First-principles data

La₂Er₂In₂O in I4/mmm
functional: DFT (PBEsol)
mean atomic volume: 26.2 Å^3/atom

hexagonal TaB₂
functional: DFT (PBEsol)
second-order elastic constant C13: 210.6 GPa
second-order elastic constant C33: 487.8 GPa
second-order elastic constant C44: 230.2 GPa
ν (Hill average): 0.226
aggregate compressional wave velocity V_P: 6.993 km s⁻¹
v_t (polycrystal): 4.160 km s⁻¹

YRu in Pm-3m, -1.5% strain applied along the [111] axis
functional: DFT (r2SCAN)
mean atomic volume: 19.4 Å^3/atom

URhGa₅ in P4/mmm, +2.4% strain applied along the [100] axis
functional: MACE-MPA-0 (machine-learned potential)
lowest zone-center optical phonon frequency (negative if imaginary): 93.96 cm⁻¹